Computed values

SrAl₄Ga₂ (space group Pmm2, #25)
functional: rSCAN
remark: doubtful: it includes the strain energy of another functional's geometry
E_mix (ref. SrGa₆ and SrAl₆, both P4/mmm): -32.97 meV atom⁻¹